{"formula": "bare β-Si3N4(0001)", "case": "C atom (bonded to H, O and 2 C) of intact adsorbed AlMe2(OiPr), coverage 0.67 per nm²", "xc": "PBEsol ΔSCF on r2SCAN+rVV10 geometries", "remark": "its lab check passed, but had no case like this; the surface is metastable, as it has a lower form; at best metastable, as a reacted form is lower", "C 1s core-level binding energy (CLBE, from the surface's pre-adsorption vacuum level, aligned to one measured peak) [eV]": 292.76}
{"formula": "RuTi", "sg": "Pm3̄m", "case": "Ga diffusion by exchange with a vacancy, on Ti's site, paired with a vacancy of Ti", "xc": "r²SCAN", "remark": "not checked against measurements", "solute–vacancy binding energy (positive = attractive) [eV]": -0.14}
{"formula": "amorphous oxide of Ga and Zn in the atomic ratio 1:5", "case": "Zn atom (bonded to 4 O; 2.90 Å from the defect) at interstitial H (charge +1; as a hydroxyl; nearest metals Zn at 2.5 Å, Zn at 2.5 Å, Ga at 2.7 Å, Zn at 2.9 Å and Zn at 3.3 Å)", "xc": "LAK on r2SCAN geometries", "remark": "such values missed their lab check; a learned potential made the glass", "⁶⁷Zn C_Q [MHz]": 25.5}
{"formula": "splitting of SiHCH₃* into CH₃* + SiH* on the mixed cobalt/silicon-terminated CoSi₂(110) surface", "xc": "optB88-vdW//rev-vdW-DF2", "remark": "the same calculation in rev-vdW-DF2 missed its lab check", "energy barrier for the surface reaction from the adsorbed initial state [eV]": 0.91}
{"formula": "a-SiO₂ with 4.1 OH/nm²", "case": "etch step (*O)3Si(OH) + HF(g) → (*O)3SiF + H2O(g) (HF replacing OH), at a site where one Si atom starts bonded to O at 1.60, O at 1.63, O at 1.64, O at 1.64 Å, 1.45 nm² cell", "xc": "transition-state theory on ωB97M-V//r2SCAN+rVV10 with a CCSD(T) cluster correction", "remark": "r2SCAN+rVV10 missed its lab check on barriers; one patch of a glass that a learned potential made; one site of one small amorphous model; the surface is metastable, as it has a lower form", "log10 k (k in s⁻¹) at 25 °C, starting from the adsorbed state": -12.0, "log10 k (k in s⁻¹) at 250 °C, starting from the adsorbed state": -1.6, "log10 k (k in s⁻¹) at 600 °C, starting from the adsorbed state": 3.9}
{"formula": "ZrSiO₄", "sg": "I4₁/amd", "case": "H–H defect pair (Hᵢ–Hᵢ), charge 0, C2 symmetry, local vibrational mode: the highest of 2, mainly a stretch of H-H", "xc": "r²SCAN", "fraction of the mode's kinetic energy on one of the two H atoms of the defect": 0.50, "fractional contribution to the mode's kinetic energy from the defect's other hydrogen atom": 0.50, "vibration angle from the c-axis for the other defect H atom [deg]": 20}
{"formula": "a 6-atom Zn cluster on Si(100)-(2×1), with one H on each dimer atom", "case": "lowest form found, unreacted with the surface", "xc": "HSE06+D3(BJ)//r2SCAN+rVV10", "remark": "the same calculation in r2SCAN+rVV10 missed its lab check; a larger cell may hold a lower, longer shape; rests on an intact structure that is metastable against reacting with the surface", "island binding energy per atom with respect to well-separated adatoms (> 0 if bound) [eV]": 0.05, "energy released per atom on forming the adsorbed cluster from free gas-phase atoms (positive if exothermic) [eV]": 0.49, "fragmentation energy into adsorbed clusters of 4 and 2 atoms [eV]": 0.30}
{"formula": "2H-AlN", "case": "P at the Al position (P(Al)), net spin 1 μB at charge -1 and 0 μB at charge -2", "xc": "HISS", "remark": "one charge is never the lowest (negative U); such values missed their lab check", "vertical transition energy for radiative electron capture, initial charge state -1 [eV]": 0.57, "optical ionization energy (vertical) for electron detrapping from charge -2 [eV]": 2.58, "photon energy of vertical emission on hole capture at charge -2, if radiative [eV]": 4.04, "vertical valence-band-to-defect transition energy, initial charge -1 [eV]": 6.05}
{"formula": "Zn₄SeS₃", "sg": "P4̄3m", "case": "interstitial Au atom (Auᵢ), an ordered alloy", "xc": "HSE06", "nearest-neighbor Au-S distance (charge state +1) [Å]": 2.27, "nearest-neighbor Au-Zn distance (charge state -1) [Å]": 2.42}
{"formula": "Mn in place of one Ru atom in the top plane of the Ru(10-11) surface", "xc": "r2SCAN+rVV10 on rescaled rev-vdW-DF2 geometries", "remark": "the same calculation in rev-vdW-DF2 missed its lab check on pure metals", "substitution energy relative to an isolated Mn atom and bulk Ru [eV]": -4.16, "solute segregation energy (zero at the corresponding site 4.4 Å deep, negative where this site is more stable) [eV]": -0.75}
{"formula": "bare Si0.5Ge0.5(100), with buckled dimers (p(2×2))", "case": "C atom (bonded to 2 F and C, and to Ge of the surface) of intact adsorbed hexafluorobutadiene, coverage 0.82 per nm²", "xc": "r2SCAN ΔSCF on r2SCAN+rVV10 geometries", "remark": "not checked against measurements; one random arrangement of the alloy", "ΔBE(C 1s) vs. C bonded to 2 F and C in C₄F₆(g) [eV]": -2.54, "C 1s BE shift due to initial-state effects (ref. C bound to 2 F and C in C₄F₆ vapour) [eV]": -0.40, "final-state contribution to the C 1s core-level shift relative to C bonded to 2 F and C in gas-phase C₄F₆ [eV]": -2.14}
{"formula": "GaF3(01-12) with one added GaF3 unit", "case": "reaction Ga* + 3 F* + 2 Zn(C2H5)2(g) → GaF(C2H5)2(g) + 2 ZnF(C2H5)(g) at the added Ga atom (originally bonded to 6 F), 2.01 nm² cell", "xc": "RPBE//r2SCAN+rVV10", "remark": "r2SCAN+rVV10 missed its lab check on which materials etch", "ΔE_overall per atom removed [eV]": 0.07}